Calculated properties

crystal  space group  system  observed  functional  remark  surface energy σ [J m-2]
YTaN2O  Pmc21  (010) surface, 10.9 Å film  -  HISS  doubtful: it includes the strain energy of another functional's geometry  1.23
FeIn2Se4  I-42m  (101) surface, 15.4 Å film  -  r2SCAN  -  0.47
BaGe2MgPt(100) slab  I-4m2  d_slab = 4.4 Å  -  SevenNet-0 (machine-learned potential)  -  0.44
Ca2Pb(100) slab  Pnma  d_slab = 7.4 Å  -  r2SCAN  doubtful: it includes the strain energy of another functional's geometry  0.64
Co2IrRh(100) slab  I-4m2  d_slab = 7.2 Å  -  rev-vdW-DF2  doubtful: it includes the strain energy of another functional's geometry  2.94
AlGa8Pd6(0001) slab  R-3  d_slab = 10.3 Å  -  HISS  doubtful: it includes the strain energy of another functional's geometry  1.38
CSi5Sn2(010) slab  Cm  d_slab = 7.7 Å  -  PBEsol  -  1.18
Ag4Cu(100) slab  P4/nmm  d_slab = 11.4 Å  -  r2SCAN  -  1.14
CuGa2LaPt4(11-20) slab  R-3m  d_slab = 4.2 Å  -  r2SCAN+SOC  doubtful: it includes the strain energy of another functional's geometry  1.36
NiP2Zr2(10-10) slab  P6_3/mmc  d_slab = 13.0 Å  -  r2SCAN  -  2.20
La2AuGe  P4/mmm  (110) surface, 10.3 Å film  -  r2SCAN+SOC  doubtful: it includes the strain energy of another functional's geometry  0.74
CaCo4Sn6(001) slab  I-42m  d_slab = 4.6 Å  -  HSE06  doubtful: it includes the strain energy of another functional's geometry  1.26
Ag5Au4(100) slab  I4/mmm  d_slab = 8.6 Å  -  r2SCAN  -  1.11
A15 W(110) slab  -  d_slab = 15.1 Å  W (Im-3m): mean surface energy = 2.8 J/m² (solid-vapor surface)  LDA  doubtful: it includes the strain energy of another functional's geometry  4.23
NbPd2Si2W(010) slab  P2_1/m  d_slab = 5.5 Å  -  TM  doubtful: it includes the strain energy of another functional's geometry  2.68
ordered PbS0.25Se0.75(010) slab  C2/m  d_slab = 6.4 Å  -  r2SCAN  -  0.52
AlGaNSb(010) slab  Cc  d_slab = 11.2 Å  -  r2SCAN  -  0.60
In3Zr5(110) slab  Fmmm  d_slab = 12.7 Å  -  r2SCAN  -  1.42
RuCoCu  P-3m1  (10-10) surface, 8.9 Å film  -  HSE12  doubtful: it includes the strain energy of another functional's geometry  2.11
AgAl4Ge2Y(11-20) slab  R-3m  d_slab = 4.2 Å  -  HSE06  doubtful: it includes the strain energy of another functional's geometry  0.99
Ti6O  Cmmm  (010) surface, 8.1 Å film  -  r2SCAN  -  2.73
CaMgTaN3  P21/m  (100) surface, 11.5 Å film  -  HSE06  -  2.12
IrZr2(101) slab  I4/mcm  d_slab = 8.5 Å  -  LDA  doubtful: it includes the strain energy of another functional's geometry  2.04
In5Rh2(100) slab  C2/m  d_slab = 13.2 Å  -  r2SCAN  -  1.02
KRbS(100) slab  Pnma  d_slab = 12.2 Å  -  PET-MAD-S 1.6 (machine-learned potential)  -  0.29
AlBa3N3(11-20) slab  P6_3/m  d_slab = 8.0 Å  -  TM  doubtful: it includes the strain energy of another functional's geometry  0.95
AgF5Fr(100) slab  C2/m  d_slab = 8.9 Å  -  r2SCAN  -  0.11
NbO2(001) slab  P2_1/c  d_slab = 5.1 Å  -  SevenNet-0 (machine-learned potential)  -  0.89
NNb(110) slab  I4_1md  d_slab = 4.1 Å  -  MACE-MPA-0+D3(BJ) (machine-learned potential)  -  3.23
RuCo2Ni3Al6  P2/m  (100) surface, 6.0 Å film  -  r2SCAN  doubtful: the cell isn't fully relaxed  2.16
CoMoRu2(11-20) slab  P-6m2  d_slab = 4.0 Å  -  PET-OMat-S (machine-learned potential)  -  2.58
Sn2SrZn(010) slab  P2_1/m  d_slab = 6.8 Å  -  PET-MAD-S 1.6 (machine-learned potential)  -  0.65